First-principles data

Crystal & Space group & Method & Result & experiment \\
\hline
monoclinic lithium calcium nickel oxide LiCa6Ni3O12 & C2 & r2SCAN meta-GGA & calculated density 4.18 g cm⁻³; decomposition energy (negative if stable) 5 meV per atom; atomization energy per atom 5.16 eV atom⁻¹ & - \\
orthorhombic MgNiFeSnSe4 & Pmmn & r2SCAN+rVV10 & calculated density 5.52 g cm⁻³; decomposition energy (negative if stable) 66 meV per atom; atomization energy per atom 3.85 eV atom⁻¹; density of states at the Fermi energy 0.60 per eV per atom & - \\
trigonal niobium vanadium sulfide NbVS3 & P-3c1 & r2SCAN+rVV10 & calculated density 4.57 g cm⁻³; decomposition energy (negative if stable) 20 meV per atom; atomization energy per atom 5.54 eV atom⁻¹ & - \\
monoclinic MgB12H9 & Cm & r2SCAN meta-GGA & calculated density 1.05 g cm⁻³; atomization energy per atom 4.66 eV atom⁻¹ & - \\
Hf5Mo2Co8Al5 & I4/mmm & r2SCAN meta-GGA & calculated density 9.79 g cm⁻³; decomposition energy (negative if stable) 83 meV per atom; atomization energy per atom 5.36 eV atom⁻¹; density of states at the Fermi energy 0.34 per eV per atom & - \\
SrY2ZnO5 & Pnma & r2SCAN meta-GGA & calculated density 5.65 g cm⁻³; decomposition energy (negative if stable) 39 meV per atom; atomization energy per atom 6.00 eV atom⁻¹ & - \\
tetragonal indium carbide InC2 & P4_2/mmc & r2SCAN+rVV10 & calculated density 3.66 g cm⁻³; decomposition energy (negative if stable) 1068 meV per atom; atomization energy per atom 4.95 eV atom⁻¹; density of states at the Fermi energy 0.13 per eV per atom & - \\
orthorhombic iron telluride FeTe2 & Pnma & r2SCAN+rVV10 & calculated density 8.02 g cm⁻³; atomization energy per atom 3.34 eV atom⁻¹ & FeTe2 (Pnnm): density 8.094 g/cm³ (300 K), cohesive energy 3.02 eV per atom (atomization enthalpy at 298 K, from formation enthalpy) \\